Computed values

Ir4Zr4SiGe3 in Pm by DFT-r2SCAN -> formation enthalpy -1.0 eV per atom
Ni2Ti4P3 in Amm2, (010)-oriented surface, film 21.4 angstroms in thickness by MACE-MPA-0 (machine-learned potential) -> E_surf 2.0 J m-2
MoFeO4 in F-43m, neutral Mo-on-Fe antisite defect (Mo_Fe), pure-element reservoirs, 24-atom supercell by DFT-PBEsol -> defect formation enthalpy ΔHf 1.0 eV
Al2Co9Nb in P4/mmm, neutral Nb-on-Al antisite defect (Nb_Al), calculated in a cell of 48 atoms by DFT-HSE06 -> net spin magnetic moment per cell 47.43 μ_B, highest spin magnetic moment among all atomic sites 2.060 μ_B
Cu4Pt5Mo in P4/mmm, (101)-oriented surface, film 5.4 angstroms in thickness by DFT-r2SCAN -> average nearest-neighbor distance ⟨dNN⟩ 2.549 Å, slab thickness d between the centres of the outermost atoms 4.629 Å, minimum atomic pair distance r_min 2.445 Å
VBaAsO6 in P312, neutral O-site vacancy (v_O), calculated in a cell of 27 atoms by PBEsol+SOC -> net spin magnetic moment per cell 1.997 μ_B, highest spin magnetic moment among all atomic sites 0.768 μ_B, maximum magnitude of the site-projected orbital moment 0.008 μ_B
Ga6NP5 in C222, neutral P self-interstitial (P_i), pure-element reservoirs, 24-atom supercell by MACE-MPA-0 (machine-learned potential) -> defect formation enthalpy ΔHf 1.1 eV
V2Mg2O7 in C2/c, substitutional Au on the Mg site (Au_Mg), 1-in-8 replacement by DD-r2SCANH (remark: doubtful) -> computed largest energy gap near the Fermi level 3.582 eV
MgC2 in P42/mnm, substitutional Ru on the Mg site (Ru_Mg), 1-in-16 replacement by DFT-HSE06 -> computed largest energy gap near the Fermi level 2.904 eV, computed E_gap (HOMO-LUMO) 2.904 eV
In5AsSb4 in Cm, neutral In-on-Sb antisite defect (In_Sb) (site 3 of 4), pure-element reservoirs, 30-atom supercell by DFT-r2SCAN (remark: doubtful) -> defect formation enthalpy ΔHf 1.5 eV
Al2Ni3PdHf2 in P3m1, (11-20)-oriented surface, film 10.2 angstroms in thickness by MS-B86bl -> mean density of states in a window of roughly ±0.2 eV centred on EF 0.668 states/eV per atom
Zn2CaSi2 in I4/mmm by DFT-r2SCAN -> computed E_gap 0.0 eV